Task: estimate the HSE06 result for Sn5Ge3Si4 (space group Pm).
Answer: DOS near EF (about ±0.4 eV) 0.042 states/eV per atom

Q: What does r2SCAN+rVV10 give for an Ag-on-Ni substitution in SrNi2Ge (space group P6_3/mmc) (1/16 substitution)?
A: The DOS near EF (about ±0.4 eV) is 0.558 states/eV per atom.

Q: What does HSE06 give for AgCuSb (space group P4/nmm)?
A: The DOS near EF (about ±0.4 eV) is 0.257 states/eV per atom.

Task: estimate the r2SCAN result for La2AlSi (space group Pmc2_1).
Answer: DOS near EF (about ±0.4 eV) 0.831 states/eV per atom